DFT results

According to r²SCAN ΔSCF on r²SCAN+rVV10 geometries, a surface O atom (bonded to Si, and to Sb of the adsorbate; 0.4 Å below the adsorbate-free surface's top heavy atom) beside the adsorbed product of the step O-Sb(OEt)2* + Sb(SiMe3)3 → O-Sb(OEt)(Sb(SiMe3)2)* + SiMe3(OEt) (earlier: Sb(OEt)3 binds at O-H and loses OEt as EtOH) on α-cristobalite SiO2(101) with 4.9 single silanols per nm² (coverage 0.61 per nm²) (remark: its lab check passed, but had no case like this; the product may have lower forms; less sure, as electrons probably drifted into a level that the hole pulls down) has a core-level O 1s binding energy (from the vacuum level of the adsorbate-free surface, calibrated to one measured line) of 536.70 eV, a core-level O 1s binding-energy shift (relative to the substrate's own line) of -1.27 eV and a final-state (screening) part of the O 1s shift (relative to the substrate's own line) of -0.95 eV.
At the HSE06 ΔSCF on r²SCAN+rVV10 geometries level, a surface O atom (bonded to H and 2 Hf; donating an H bond to O; 0.3 Å below the adsorbate-free surface's top heavy atom) beside the adsorbed product of the step O-H* + (O)2HfCl2* → (O)3HfCl* + HCl (earlier: HfCl4 binds at O-H and loses Cl as HCl, then the grafted group loses Cl as HCl to another O-H) on hydroxylated monoclinic HfO2(001), with 7.6 bridging OH per nm² (coverage 0.95 per nm²) (remark: its lab check passed, but had no case like this; the product may have lower forms) shows a core-level O 1s binding energy (from the vacuum level of the adsorbate-free surface, calibrated to one measured line) of 536.25 eV and a core-level O 1s binding-energy shift (relative to the substrate's own line) of 0.94 eV.
At the PBEsol ΔSCF on r²SCAN+rVV10 geometries level, an O atom (bonded to H and C; accepting an H bond from O, donating an H bond to O) of intact adsorbed acetic acid on hydroxylated α-Al2O3(0001), with 5.1 terminal OH and 5.1 bridging OH per nm² (coverage 0.73 per nm²) (remark: a bond of the surface opens) shows a core-level O 1s binding energy (from the vacuum level of the adsorbate-free surface, calibrated to one measured line) of 539.85 eV and a core-level O 1s binding-energy shift (relative to the substrate's own line) of 3.34 eV.